DFT results

We ran SevenNet-l3i5 (machine-learned potential) on tetragonal LiRbCs₄O₂Se [P4/mmm, #123] (remark: without LO-TO splitting) and found that its highest zone-center phonon frequency is 870 cm-1.
When trigonal Hg₅Pb₃S₈ [P3m1, #156] is calculated with GGA-PBEsol, the formation energy is -0.2 eV/atom.
When hexagonal Zn₃Cu₂PdHf₃ [P-62m, #189] is calculated with WC, the density of states within about 0.2 eV of the Fermi level is 0.692 states/eV per atom.
We ran MACE-MPA-0 (machine-learned potential) on FePtNiCu [I-4m2] (remark: without LO-TO splitting) and found that its highest zone-center phonon frequency is 229 cm-1.
When Ag2ZnSiS4 [Pc] (+1% uniaxial strain along [001]) is calculated with HSE, the volume is 21 Å³/atom.
When monoclinic Pt₃SnS₈ [C2/m, #12] is calculated with PBE0, the calculated band gap is 2.1 eV.
When CaNiSn [P4/nmm] (-2% uniaxial strain along [001]) is calculated with PBEsol+DMFT, the largest lasting moment of a d shell in the paramagnet is 0.082 μB, the largest instantaneous moment of a d shell is 0.943 μB and the mass enhancement of the quasiparticles is 1.207.
We ran r2SCAN+D3(BJ) on Zr2GeAsTe2 [P-4m2] and found that its lattice constant a is 3.896 Å, its lattice constant c is 8.597 Å, its density is 7.448 g/cm³ and its mean distance to the nearest neighbour is 2.862 Å.
When trigonal AlBNSb [P3m1, #156] (pressure: 4 GPa) is calculated with r2SCAN+rVV10, the change in volume is -4.574 %.
When cubic MnAl (manganese aluminum) [Pm-3m, #221] (uniaxial strain ε = +1.5% along [111]) is calculated with TM, the net magnetic moment is 1.0 μB/atom.
When monoclinic ordered Hf₀.₅Ti₀.₅S₁.₅Se₀.₅ [Pm, #6] is calculated with r2SCAN+D3(BJ), the calculated band gap is 0.3 eV.
In the lab, Al2Zr3 (P42/mnm) at ambient pressure shows a band gap of 0 eV (metallic, no gap). When tetragonal Al₂Zr₃ [P4/mbm, #127] (pressure: 10 GPa) is calculated with LDA, the calculated band gap is 0.0 eV.